DFT results

Crystal & Space group & Case & Functional & Remark & Result \\
\hline
monoclinic FH11Y4 & No. 8 & - & PET-MAD-S 1.6 (machine-learned potential) & - & frequency of the lowest Γ-point optical mode (negative values denote imaginary frequencies) 94.49 cm-1 \\
monoclinic C4H8N2OS & No. 14 & at 2 GPa & HSE06+D3(BJ) & - & frequency of the lowest Γ-point optical mode (negative values denote imaginary frequencies) 56.74 cm-1 \\
orthorhombic zirconium copper phosphide Zr3CuP & No. 63 & - & DFT (r2SCAN) & - & frequency of the lowest Γ-point optical mode (negative values denote imaginary frequencies) 71.89 cm-1 \\
trigonal AsBaO6Rh & No. 163 & - & MACE-MPA-0 (machine-learned potential) & - & frequency of the lowest Γ-point optical mode (negative values denote imaginary frequencies) 54.66 cm-1 \\
triclinic InS5ScTe & No. 1 & - & MACE-MPA-0 (machine-learned potential) & - & frequency of the lowest Γ-point optical mode (negative values denote imaginary frequencies) 43.71 cm-1 \\
tetragonal Pt-Al compound Pt4Al & No. 87 & - & EAM (force field) & - & frequency of the lowest Γ-point optical mode (negative values denote imaginary frequencies) 91.75 cm-1 \\
In5AsSb4 & R-3m & - & PET-MAD-S 1.6 (machine-learned potential) & - & frequency of the lowest Γ-point optical mode (negative values denote imaginary frequencies) 38.79 cm-1 \\
orthorhombic titanium aluminum oxide Ti2AlO5 & No. 63 & - & MACE-MPA-0 (machine-learned potential) & - & frequency of the lowest Γ-point optical mode (negative values denote imaginary frequencies) -85.76 cm-1 \\
rhombohedral titanium indium gallium carbide Ti4InGaC2 & No. 166 & - & PET-MAD-S 1.6 (machine-learned potential) & - & frequency of the lowest Γ-point optical mode (negative values denote imaginary frequencies) 83.84 cm-1 \\
orthorhombic lithium magnesium iodide Li2MgI4 & No. 65 & - & PET-OMat-S (machine-learned potential) & - & frequency of the lowest Γ-point optical mode (negative values denote imaginary frequencies) 43.41 cm-1 \\
tetragonal manganese cobalt germanide Mn2CoGe & No. 123 & - & hybrid DFT (HSE06) & doubtful: it relaxed to a cell whose proportions differ from the given one's by over 8% & frequency of the lowest Γ-point optical mode (negative values denote imaginary frequencies) 145.7 cm-1 \\
orthorhombic thallium iron selenide Tl2FeSe2 & No. 72 & - & DFT (PBEsol) & not the ground state; doubtful: it relaxed to a cell whose proportions differ from the given one's by over 8% & frequency of the lowest Γ-point optical mode (negative values denote imaginary frequencies) 28.76 cm-1 \\
Al3Mo5 & Imm2 & - & EAM (force field) & doubtful: it relaxed to a cell whose proportions differ from the given one's by over 8% & frequency of the lowest Γ-point optical mode (negative values denote imaginary frequencies) 83.22 cm-1 \\
Zr2NbCo2 & Immm & - & DFT (r2SCAN) & - & frequency of the lowest Γ-point optical mode (negative values denote imaginary frequencies) 121.3 cm-1 \\
monoclinic C14H20CuF12N2O2 & No. 13 & - & rVV10 & - & frequency of the lowest Γ-point optical mode (negative values denote imaginary frequencies) 15.75 cm-1 \\
monoclinic caesium hexachlorotantalate & No. 12 & - & DFT (PBEsol) & - & frequency of the lowest Γ-point optical mode (negative values denote imaginary frequencies) 29.49 cm-1; one-third of the trace of the high-frequency dielectric tensor 3.051; long-wavelength refractive index n_∞ averaged over polarisation directions 1.747 \\
tetragonal Cd2SeTe3Zn2 & No. 115 & - & DFT (PBEsol) & - & frequency of the lowest Γ-point optical mode (negative values denote imaginary frequencies) 27.45 cm-1; absorption edge at α = 10 μm⁻¹ 2.030 eV; power reflection coefficient at 589 nm 31.88 %; 589 nm refractive index 3.501; extinction coefficient k at 589 nm 0.548; 193 nm refractive index 1.431 \\
monoclinic C6H4BCl3N2Se & No. 12 & at 3 GPa & rVV10 & - & frequency of the lowest Γ-point optical mode (negative values denote imaginary frequencies) 68.34 cm-1 \\
monoclinic C4H3N3 & No. 7 & at 6 GPa & PET-OMat-S+D3(BJ) (machine-learned potential) & - & frequency of the lowest Γ-point optical mode (negative values denote imaginary frequencies) 98.69 cm-1 \\
orthorhombic Mg-Sc-Pd-Pt compound Mg2Sc2Pd3Pt9 & No. 42 & - & PET-OMAD-S (machine-learned potential) & - & frequency of the lowest Γ-point optical mode (negative values denote imaginary frequencies) 88.80 cm-1 \\
Ca2Au2AsSb & P3m1 & - & MACE-MPA-0 (machine-learned potential) & - & frequency of the lowest Γ-point optical mode (negative values denote imaginary frequencies) 42.23 cm-1 \\
Ag6PO5Br & F-43m & - & SG4 & - & frequency of the lowest Γ-point optical mode (negative values denote imaginary frequencies) -53.67 cm-1 \\
AgHS & Pmc21 & - & DFT (PBEsol) & - & frequency of the lowest Γ-point optical mode (negative values denote imaginary frequencies) 25.43 cm-1 \\
Hg3ZnSe2Te2 & R3m & - & PET-OMat-S (machine-learned potential) & - & frequency of the lowest Γ-point optical mode (negative values denote imaginary frequencies) 18.76 cm-1 \\
B2 GaRu & No. 221 & +1.5% biaxial strain in the (001) plane, other dimensions held & optB88-vdW & - & frequency of the lowest Γ-point optical mode (negative values denote imaginary frequencies) 192.6 cm-1 \\
Ti2NbSb & P4/mmm & - & PET-OMat-S (machine-learned potential) & - & frequency of the lowest Γ-point optical mode (negative values denote imaginary frequencies) 135.1 cm-1 \\
SrMgIn2Ga2 & P-3m1 & - & PET-OMat-S (machine-learned potential) & - & frequency of the lowest Γ-point optical mode (negative values denote imaginary frequencies) 53.01 cm-1 \\
rhombohedral strontium telluride Sr4Te3 & No. 166 & - & DFT (PBEsol) & - & frequency of the lowest Γ-point optical mode (negative values denote imaginary frequencies) 38.36 cm-1 \\
rhombohedral BrCl2Rb & No. 166 & - & DFT (PBEsol) & - & frequency of the lowest Γ-point optical mode (negative values denote imaginary frequencies) 53.87 cm-1; one-third of the trace of the high-frequency dielectric tensor 3.396; long-wavelength refractive index n_∞ averaged over polarisation directions 1.843; birefringence Δn (n_e − n_o) 0.591 \\
tetragonal iridium cobalt silicide IrCoSi & No. 129 & - & DFT (PBEsol) & - & frequency of the lowest Γ-point optical mode (negative values denote imaginary frequencies) 78.35 cm-1 \\
hexagonal sodium niobium oxide NaNbO2 & No. 187 & - & MACE-MPA-0 (machine-learned potential) & - & frequency of the lowest Γ-point optical mode (negative values denote imaginary frequencies) 126.4 cm-1 \\
rhombohedral Sc-Ir-Co-Pd compound Sc4IrCoPd2 & No. 166 & - & MACE-MPA-0 (machine-learned potential) & - & frequency of the lowest Γ-point optical mode (negative values denote imaginary frequencies) 83.55 cm-1 \\